At the HSE06@PBE level, α-B2O3 (space group P3121) (uniaxial [0001] strain of -1.5%) shows a calculated minimum direct band gap of 8.812 eV.
According to CAM-B3LYP, ZnHfO3 (space group R3c) has a calculated band-gap energy of 8.55 eV.
At the WC level, Eu2H3I (space group P-3m1) shows a net magnetic moment μ of 2.33 μ_B/atom.
At the DFT (PBEsol) level, V2W2Mo3 (space group C2/m) (-2.25% (001) biaxial strain) (remark: doubtful: the average over energy may be far from the value at the Fermi level itself, and can even change the other way) shows a DOS within ~0.2 eV of E_F of 0.507 states/eV per atom.
According to r2SCAN meta-GGA, Ti2Ta5 (space group I4/mmm) (-3.6% (100) biaxial strain) has a calculated band-gap energy of 0.00 eV.
According to HSE12s, Rh7Ag (space group Fm-3m) has a bulk modulus B of 258 GPa.
At the r2SCAN meta-GGA level, Re2GaC (space group C2/m) shows a V/N of 12.6 Å³ per atom.
According to HSE06 hybrid DFT, CsKVF2Br4 (space group I-4m2) has a crystallographic density D_x of 3.351 g/cm3, a mean nearest-neighbor separation of 2.519 Å, a lattice parameter along the a axis of 7.703 Å, a c of 9.699 Å and an average K-site bond length (12 nearest neighbors) of 3.737 Å.
At the MACE-MPA-0 (machine-learned potential) level, La2CrCo3P4 (space group P-4m2) shows an E_f of -0.94 eV per atom.
According to r2SCAN+SOC, Y4SeO2 (space group R-3m) has a DOS within ~0.2 eV of E_F of 0.432 states/eV per atom.
According to r2SCAN meta-GGA, La3Cu3Sb4 (space group I-43d) (+1.5% (110) biaxial strain) has a crystallographic density D_x of 7.361 g/cm3, a mean nearest-neighbor separation of 2.820 Å, a shortest Cu–neighbor distance in the first coordination shell of 2.716 Å, a d_max from Cu to its first coordination shell of 3.063 Å and a strain along the (110) plane normal of -0.852 %.
Experiment gives Sr2SnO4 (K2MgF4 type, I4/mmm) at ambient pressure a = 4.037, c = 12.53 Å. At the HSE06 hybrid DFT level, Ruddlesden-Popper Sr2SnO4 (space group I4/mmm) (at 6 GPa) shows a lattice parameter along the a axis of 3.996 Å, a c of 12.46 Å, a crystallographic density D_x of 5.973 g/cm3, a mean nearest-neighbor separation of 2.115 Å, a shortest Sr–neighbor distance in the first coordination shell of 2.359 Å and a d_max from Sr to its first coordination shell of 2.359 Å.
At the WC level, CrPt12 (space group Im-3) (remark: not the ground state) shows a DOS within ~0.4 eV of E_F of 1.330 states/eV per atom, a spin polarization near the Fermi level of 17.90 % and a largest local magnetic moment (spin contribution) of 1.287 μ_B.
According to r2SCAN+rVV10, Co3Rh5 (space group P4/mmm) has a net magnetic moment μ of 1.22 μ_B/atom.
At the vdW-DF level, Na2CuF4 (space group P21/c) (+2.4% (010) biaxial strain) shows a net magnetic moment μ of 0.14 μ_B/atom.
In experiments on TiS2 (hexagonal, P-3m1), the formation enthalpy is -407.1 kJ/mol (298 K). According to HSE06+D3(BJ), TiS2 (space group Pa-3) (remark: doubtful: it includes the strain energy of another functional's geometry) has an E_f of -1.22 eV per atom.